Crystal; Symmetry; Case; Functional; Remark; Result
CrCo; -; (110) film, approximately 9 Å thick, {100} in cubic notation, with niobium replacing the outermost chromium; DFT-PBEsol; -; "mean density of states in a window of roughly ±0.2 eV centred on EF 1.312 states/eV per atom; spin polarization near the Fermi level 4.85 %; largest on-site spin moment 0.346 Bohr magnetons"
rhombohedral ZrTiN2; R-3m, rhombohedral; (10-10) surface plane, 5.4 Å thick layer; DFT-PBE; -; mean density of states in a window of roughly ±0.2 eV centred on EF 0.560 states/eV per atom
hcp elemental ruthenium; P63/mmc, hexagonal; (10-10) surface plane, 9.3 Å thick layer; DFT-PBEsol; -; mean density of states in a window of roughly ±0.2 eV centred on EF 1.223 states/eV per atom
trigonal VAsBr; P3m1, trigonal; -; PBE+D2; -; "mean density of states in a window of roughly ±0.2 eV centred on EF 0.722 states/eV per atom; average Fermi velocity 2.109 10⁵ m/s; spin polarization near the Fermi level 26.40 %; largest on-site spin moment 0.672 Bohr magnetons"
monoclinic Fe5Ni2; C2/m, monoclinic; (100) surface plane, 4.1 Å thick layer; DFT-r2SCAN; -; "mean density of states in a window of roughly ±0.2 eV centred on EF 0.880 states/eV per atom; spin polarization near the Fermi level -68.85 %; largest on-site spin moment 2.984 Bohr magnetons"
tetragonal LuNi2B2C (lutetium nickel borocarbide); I4/mmm, tetragonal; (100) surface plane, 7.0 Å thick layer; DFT-r2SCAN; -; mean density of states in a window of roughly ±0.2 eV centred on EF 0.471 states/eV per atom
TaGe2; P6222; (0001) surface, 9.1 Å film; DFT-PBE; -; mean density of states in a window of roughly ±0.2 eV centred on EF 0.818 states/eV per atom
tetragonal Ag2NiSn; P4/nmm, tetragonal; (100) surface plane, 4.2 Å thick layer; DFT-PBE; doubtful; mean density of states in a window of roughly ±0.2 eV centred on EF 0.630 states/eV per atom
monoclinic FeCoNi; P2/m, monoclinic; (001) surface plane, 12.2 Å thick layer; DFT-PBE; -; "mean density of states in a window of roughly ±0.2 eV centred on EF 0.926 states/eV per atom; spin polarization near the Fermi level -67.45 %; largest on-site spin moment 2.864 Bohr magnetons"
orthorhombic Fe2SeTe; Pmmn, orthorhombic; -; DFT-PBEsol; -; "mean density of states in a window of roughly ±0.2 eV centred on EF 0.990 states/eV per atom; spin polarization near the Fermi level -22.53 %; largest on-site spin moment 1.612 Bohr magnetons"
tetragonal Lu2Pd2In; P4/mbm, tetragonal; -; DFT-PBEsol; doubtful; mean density of states in a window of roughly ±0.2 eV centred on EF 0.562 states/eV per atom
tetragonal TaNiAl2; I-4m2, tetragonal; -; DFT-PBE; -; "mean density of states in a window of roughly ±0.2 eV centred on EF 0.749 states/eV per atom; average Fermi velocity 3.217 10⁵ m/s"
monoclinic Ge2SiC; Cm, monoclinic; (010) surface plane, 7.9 Å thick layer; DFT-PBEsol; doubtful; mean density of states in a window of roughly ±0.2 eV centred on EF 0.248 states/eV per atom
delta-AuSn; P63/mmc; (10-10) surface, 3.8 Å film; PBE+D3(BJ); -; mean density of states in a window of roughly ±0.2 eV centred on EF 0.655 states/eV per atom
HfTiN; Cmmm; (010) surface, 3.7 Å film; DFT-PBE; -; mean density of states in a window of roughly ±0.2 eV centred on EF 1.004 states/eV per atom
TiMoN2; P63/mmc; (11-20) surface, 5.7 Å film; DFT-PBE; doubtful; mean density of states in a window of roughly ±0.2 eV centred on EF 0.434 states/eV per atom